{"compound": "SiF₄ + bare siloxane-terminated α-quartz SiO₂(0001) system", "system": "intact molecule, surface coverage 0.70 nm^-2", "method": "ωB97M-V//r2SCAN+rVV10", "remark": "not checked against measurements", "Ead (negative values indicate attraction to the surface) [eV]": -0.27}